We ran PBEsol on Cs2Na2OIBr in I4mm and found that its atomic volume is 32 Å^3/atom.

When Ti4Ru4C3N in I4mm is calculated with PBEsol, the ΔE_f is -0.7 eV/atom.

When Ti2Cu3Ga in R-3m (with the lattice vectors of Sc2Cu3Ga) is calculated with r²SCAN (remark: doubtful), the highest spin magnetic moment among all atomic sites is 1.297 μ_B.

When HfZr3N in Pm-3m is calculated with r²SCAN, the Poisson's ratio (Voigt–Reuss–Hill average) is 0.269, the v_L (polycrystal) is 5.472 km s⁻¹, the transverse wave speed c_T in a polycrystalline solid is 3.079 km s⁻¹ and the θ_D from elastic constants is 383.2 K.

When Ti3Ag2Ga in P4/mmm is calculated with PBEsol, the lowest q = 0 optical phonon frequency ν_opt (minus sign if imaginary) is 82.37 cm⁻¹, the ρ_ab (phonon-limited, 300 K) is 19.93 uOhm cm, the ρ_c (phonon-limited, 300 K) is 71.44 uOhm cm, the electron-phonon interaction constant lambda is 0.498 and the average distance an electron travels between collisions at 300 K is 3.824 nm.

We ran r2SCAN+D3(BJ)-ATM on Nb4N4SO3 in P1 and found that its atomic volume is 12 Å^3/atom.

We ran MACE-MPA-0+D3(BJ) (machine-learned potential) on Lu2TaNbO8 in I-4 (remark: doubtful: the cell and its end members may not have kept one structure) and found that its ΔH_mix relative to LuNbO4 (I41/a) and LuTaO4 (I41/a) is -0.175 meV/atom.

When Sc4YAl3N8 in R3m is calculated with r²SCAN, the electron effective mass is 0.36 m₀.

We ran HSE06 on CaPbGa2O5 in Cm and found that its calculated band-gap energy is 2.6 eV.

We ran PBEsol on LiNbPtZn in F-43m and found that its ΔE_f is -0.5 eV/atom.

When Ag2TaAsO6 in P-1 is calculated with SevenNet-l3i5 (machine-learned potential), the atomic volume is 15 Å^3/atom.

When ordered Mg0.5Zn0.5O in Cmmm (at 4.5 gigapascals) is calculated with PBEsol, the direction-averaged lattice contribution to the thermal conductivity at 300 K is 23.01 W/(m K) and the mean κ_lat of the monoisotopic crystal at T = 300 K is 24.37 W/(m K).